## NiMo3Se8 [R-3]
MACE-MPA-0 (machine-learned potential) results
V/N: 19.0 Å^3/atom